Simulation summary

We ran DFT-r2SCAN on Al6AuAg7 (Amm2) and found that its calculated VBM–CBM gap is 0.00 eV.

We ran DFT-HSE06 on Mo2Tl2BaO8 (R-3m) and found that its calculated VBM–CBM gap is 4.96 eV.

We ran DFT-HSE06 on the (0001) Al4Ir2Mn surface (R-3m) (13.4 Å thin film) and found that its calculated VBM–CBM gap is 0.00 eV.

We ran N12-SX on the (010) Bi3PS3 surface (P21/m) (4.1 Å thin film) and found that its calculated VBM–CBM gap is 1.69 eV.